DFT results

alpha-PbO2-type germanium oxide, +3% shear deformation between [010] and [100]
functional: TPSSh
calculated smallest valence-to-conduction band gap at the same k-point: 3.307 eV
expt.: unstrained GeO2 (rutile, P42/mnm): band gap 4.68 eV